First-principles data

| compound | symmetry | case | functional | remark | result |
|---|---|---|---|---|---|
| Fe₅Si | P-3m1, No. 164 | tin replacing silicon (Sn_Si), 1 out of 6 | PET-OMat-S (machine-learned potential) | - | substitution energy 1.85 eV |
| Sc5SbTe4 | I4/m | (001) surface, 8.7 Å film | TASK | - | near-Fermi-level density of states (DOS, window half-width ≈ 0.2 eV) 0.614 states/eV per atom |
| Cu₄Rh₃ | I4/mmm, No. 139 | - | vdW-DF-cx | doubtful: it includes the strain energy of another functional's geometry | E_f 0.06 eV/atom |
| (110)-oriented NiCoFe₃Mn surface | P4mm, No. 99 | film thickness 5.2 Å | PBEsol | doubtful | average nearest-neighbor distance ⟨dNN⟩ 2.400 angstrom; film thickness measured between the outermost atomic centers 3.660 angstrom; min. internuclear distance 2.337 angstrom |
| ThCo2P2 | P4/nmm | - | HSE06 | - | total magnetic moment per atom 0.15 μB/atom |
| ordered PtSe₁.₂Te₀.₈ | P-3m1, No. 164 | phosphorus replacing tellurium (P_Te) (site 2 of 2), 1 out of 12 | rVV10 | - | near-Fermi-level density of states (DOS, window half-width ≈ 0.4 eV) 0.375 states/eV per atom |
| NpB2 | P6/mmm | neutral B vacancy, 24-atom cell | PBEsol | - | near-Fermi-level density of states (DOS, window half-width ≈ 0.4 eV) 1.127 states/eV per atom; total spin moment ms of the cell 0.001 μB; max. atomic spin moment ms 1.629 μB |
| (010)-oriented GaZn₂Rh surface | P2₁/m, No. 11 | film thickness 6.2 Å | TM | - | near-Fermi-level density of states (DOS, window half-width ≈ 0.2 eV) 0.528 states/eV per atom |
| La4PdAg3 | P4/mmm | Pt substituting for Ag (14-fold site), 1 in 12 | r2SCAN | - | substitution energy -1.90 eV |
| (100)-oriented Al₂Ga₃InP₆ surface | C2, No. 5 | film thickness 5.9 Å | r²SCAN+D3(BJ)-ATM | - | surface energy γ 1.12 J m-2 |
| Fe₂MnTi₃ | P4/mmm, No. 123 | neutral manganese-on-iron antisite (Mn_Fe), 24-atom supercell, referenced to the pure elements | SOGGA11 | doubtful: it includes the strain energy of another functional's geometry | energy of formation 0.45 eV |
| (101)-oriented AlCo₈ surface | I4/mmm, No. 139 | film thickness 9.4 Å | r²SCAN+rVV10 | doubtful: it includes the strain energy of another functional's geometry | surface energy γ 2.94 J m-2 |
| Ti3Pd5 | P4/mmm | As substituting for Ti (next to 10 Pd and 4 Ti), 8.33% As | r²SCAN+rVV10 | - | near-Fermi-level density of states (DOS, window half-width ≈ 0.4 eV) 0.760 states/eV per atom |
| ordered Fe₃Al₁.₅In₀.₅Si₃ | P1, No. 1 | - | r2SCAN | - | E_f -0.21 eV/atom |
| Cr₃TeSe₈ | P-3m1, No. 164 | - | r²SCAN+rVV10 | - | total magnetic moment per atom 0.61 μB/atom |
| Al₃Zn₃Hf | R-3m, No. 166 | - | HSE06 | - | near-Fermi-level density of states (DOS, window half-width ≈ 0.4 eV) 0.253 states/eV per atom; isotropic shear modulus μ (Hill approximation) 54.72 GPa; Young's modulus (Voigt–Reuss–Hill average) 134.6 GPa; c11 187.7 GPa; c12 46.08 GPa; c13 33.87 GPa |
| (110)-oriented BaGeAs₂ surface | I-42d, No. 122 | film thickness 10.5 Å | HSE06 | - | conduction band minimum below the vacuum level 2.86 eV |
| MgSrBaS₂I₂ | I4mm, No. 107 | - | PBEsol | - | ε(0) 14.2 |
| Cu₂RhTa | I-4m2, No. 119 | neutral copper monovacancy (V_Cu) (site 1 of 2), 36 atoms/cell | r2SCAN | - | near-Fermi-level density of states (DOS, window half-width ≈ 0.4 eV) 0.484 states/eV per atom |
| VNbO4 | Pmma | Hf substituting for Nb, 1 in 4 | HSE06 | - | calculated energy gap between occupied and unoccupied states 1.201 eV; total spin moment ms of the cell 7 μB; max. atomic spin moment ms 1.778 μB |
| InZr₄N₃ | P6₃/mmc, No. 194 | neutral nitrogen monovacancy (V_N) (site 1 of 2), 48 atoms/cell | r2SCAN | - | average outward relaxation of the first-neighbor shell around the defect 0.049 angstrom; maximum host-atom displacement 0.063 angstrom |
| (110)-oriented Na₃BrI₂ surface | I4/mmm, No. 139 | film thickness 15.7 Å | HSE06 | - | average nearest-neighbor distance ⟨dNN⟩ 3.043 angstrom; film thickness measured between the outermost atomic centers 13.03 angstrom; min. internuclear distance 2.929 angstrom |
| (11-20)-oriented NiCoRhIr surface | R3m, No. 160 | film thickness 7.9 Å | HISS | - | calculated VBM–CBM gap 0.00 eV |
| Y₂C₃N₆ | R-3c, No. 167 | indium replacing yttrium (In_Y), 1 out of 8 | r2SCAN | - | calculated width of the largest electronic gap close to EF 3.833 eV; calculated energy gap between occupied and unoccupied states 3.833 eV |